Computed values

* rhombohedral Li₂BaCd₂Ge₂ (R3̄m, rhombohedral): r²SCAN+rVV10 ΔEf -0.4 eV per atom
* monoclinic Y₃ONSe₂ (C2/m, monoclinic): r²SCAN ΔEf -2.6 eV per atom
* monoclinic I₂O₅ (C2, monoclinic): GGA-PBEsol ΔEf -0.3 eV per atom; vs measured: I2O5 (P21/c): formation enthalpy -158.1 kJ/mol (298 K)
* Sr3Tl2I2 (I4/mmm): r²SCAN+rVV10 ΔEf -1.1 eV per atom
* AcCuOS (Cmme): r²SCAN+D4 ΔEf -2.2 eV per atom
* monoclinic Li₅SbO₅ (C2/m, monoclinic): HSE ΔEf -1.9 eV per atom
* Ga2Se5 (P21): r²SCAN+D4 ΔEf -0.5 eV per atom
* D019 MoRh₃ (P6₃/mmc, hexagonal): r²SCAN ΔEf -0.3 eV per atom
* NaLaTi2O6 (R3): r²SCAN ΔEf -3.3 eV per atom
* Cs3VSe4 (Pnma): r²SCAN+rVV10 ΔEf -1.3 eV per atom
* KNb3S6 (P-3m1): r²SCAN ΔEf -1.4 eV per atom
* Nowotny–Juza LiZnAs: HSE ΔEf -0.6 eV per atom